transition-state theory on ωB97M-V//PBE0-D3(BJ) gives the gas-phase reaction HfCp2(OtBu)2 → HfCp2(OH)(OtBu) + Me2C=CH2 (remark: not checked against measurements) a log10 of the HPL rate constant k∞ in s⁻¹ at 200 °C of -15.0, a log10 of the HPL rate constant k∞ in s⁻¹ at 300 °C of -10.0 and a log10 of the HPL rate constant k∞ in s⁻¹ at 400 °C of -6.4.
transition-state theory on r²SCAN-D4//PBE0-D3(BJ) gives the gas-phase reaction Mg(NEt2)2 → MgH(NEt2) + EtN=CHMe (remark: not checked against measurements; the saddle lies below the separated products) a log10 of the HPL rate constant k∞ in s⁻¹ at 200 °C of 0.8, a log10 of the HPL rate constant k∞ in s⁻¹ at 300 °C of 3.1 and a log10 of the HPL rate constant k∞ in s⁻¹ at 400 °C of 4.7.
transition-state theory on ωB97M-V//PBE0-D3(BJ) predicts that the gas-phase reaction Ti(NHMe)(OMe)3 → TiH(OMe)3 + HN=CH2 (remark: not checked against measurements; the saddle lies below the separated products) has a log10 of the HPL rate constant k∞ in s⁻¹ at 200 °C of -8.8, a log10 of the HPL rate constant k∞ in s⁻¹ at 300 °C of -5.1 and a log10 of the HPL rate constant k∞ in s⁻¹ at 400 °C of -2.4.
transition-state theory on ωB97M-V//PBE0-D3(BJ) predicts that the gas-phase reaction Ti(NiPr2)(OMe)3 → Ti(NHiPr)(OMe)3 + propene (remark: not checked against measurements) has a log10 of the HPL rate constant k∞ in s⁻¹ at 200 °C of -18.7, a log10 of the HPL rate constant k∞ in s⁻¹ at 300 °C of -13.1 and a log10 of the HPL rate constant k∞ in s⁻¹ at 400 °C of -9.2.
transition-state theory on ωB97M(2)//PBE0-D3(BJ) gives the gas-phase reaction GaMe2(NHiPr) → GaHMe2 + HN=CMe2 (remark: not checked against measurements) a log10 of the HPL rate constant k∞ in s⁻¹ at 200 °C of -3.0, a log10 of the HPL rate constant k∞ in s⁻¹ at 300 °C of -0.2 and a log10 of the HPL rate constant k∞ in s⁻¹ at 400 °C of 1.9.
transition-state theory on r²SCAN-D4//PBE0-D3(BJ) gives the gas-phase reaction TeH(NMe2) → Te + HNMe2 (remark: not checked against measurements; the products need a change of spin) a log10 of the HPL rate constant k∞ in s⁻¹ at 200 °C of -0.9, a log10 of the HPL rate constant k∞ in s⁻¹ at 300 °C of 1.5 and a log10 of the HPL rate constant k∞ in s⁻¹ at 400 °C of 3.3.
transition-state theory on PBE0-D3(BJ) predicts that the gas-phase reaction InH2Cl → InH + HCl (remark: not checked against measurements) has a log10 of the HPL rate constant k∞ in s⁻¹ at 200 °C of -5.4, a log10 of the HPL rate constant k∞ in s⁻¹ at 300 °C of -2.1 and a log10 of the HPL rate constant k∞ in s⁻¹ at 400 °C of 0.3.
transition-state theory on PBE0-D3(BJ) gives the gas-phase reaction Sn(OiPr)2 → SnH(OiPr) + Me2CO (remark: not checked against measurements; the saddle lies below the separated products) a log10 of the HPL rate constant k∞ in s⁻¹ at 200 °C of 1.4, a log10 of the HPL rate constant k∞ in s⁻¹ at 300 °C of 3.6 and a log10 of the HPL rate constant k∞ in s⁻¹ at 400 °C of 5.1.
transition-state theory on PBE0-D3(BJ) predicts that the gas-phase reaction Hf(NHMe)(OMe)3 → HfH(OMe)3 + HN=CH2 (remark: not checked against measurements; the saddle lies below the separated products) has a log10 of the HPL rate constant k∞ in s⁻¹ at 200 °C of -8.5, a log10 of the HPL rate constant k∞ in s⁻¹ at 300 °C of -4.8 and a log10 of the HPL rate constant k∞ in s⁻¹ at 400 °C of -2.2.
transition-state theory on CCSD(T)//PBE0-D3(BJ) predicts that the gas-phase reaction SiH3(OEt) → SiH3(OH) + C2H4 (remark: not checked against measurements) has a log10 of the HPL rate constant k∞ in s⁻¹ at 200 °C of -16.0, a log10 of the HPL rate constant k∞ in s⁻¹ at 300 °C of -10.8 and a log10 of the HPL rate constant k∞ in s⁻¹ at 400 °C of -7.1.
transition-state theory on PBE0-D3(BJ) predicts that the gas-phase reaction Sn(iPr)4 → SnH(iPr)3 + propene (remark: not checked against measurements) has a log10 of the HPL rate constant k∞ in s⁻¹ at 200 °C of -20.5, a log10 of the HPL rate constant k∞ in s⁻¹ at 300 °C of -14.6 and a log10 of the HPL rate constant k∞ in s⁻¹ at 400 °C of -10.3.
transition-state theory on r²SCAN-D4//PBE0-D3(BJ) predicts that the gas-phase reaction Zr(OtBu)4 → Zr(OH)(OtBu)3 + Me2C=CH2 (remark: not checked against measurements) has a log10 of the HPL rate constant k∞ in s⁻¹ at 200 °C of -12.7, a log10 of the HPL rate constant k∞ in s⁻¹ at 300 °C of -8.3 and a log10 of the HPL rate constant k∞ in s⁻¹ at 400 °C of -5.1.